HSEsol predicts that CrLi8 (space group I4/mmm) has a density of states N(E) averaged over approximately E$_F$ ± 0.2 eV of 0.303 states/eV per atom, a spin polarization around the Fermi energy of -11.29 % and a largest local magnetic moment (spin contribution) of 4.523 μ_B.